DFT results

a mean-field microkinetic model on RPBE//rev-vdW-DF2 (worse than guessing on published processes) run on thermal ALD of CuAl2 on Al-terminated θ-CuAl2(001) from Cu(hfac)2, then Al(CH3CH(CH2)CH3)3, doses: 10 Pa for 2 s then 100 Pa for 10 s, with 5 s purges, hfac: hexafluoroacetylacetonate (remark: this model missed its lab check; the precursor already loosens a ligand as it lands; the model has no sink for the precursor's carbon, so any that stays limits growth; saturation is unsure, as dense layers rebuild the surface; no growth of CuAl2, with solid Al2O3 favoured; that may be false, as this functional puts deposition too far uphill) finished: net Al deposition per ALD cycle at 100 °C = 0.00 atoms/nm², net Cu deposition per ALD cycle at 100 °C = 0.00 atoms/nm², net Al deposition per ALD cycle at 200 °C = 0.00 atoms/nm², net Cu deposition per ALD cycle at 200 °C = 0.00 atoms/nm²